Computed values

orthorhombic CdMnO$_3$ (space group Pnma) was studied in r2SCAN+U, where its calculated energy band gap equals 0.58 eV.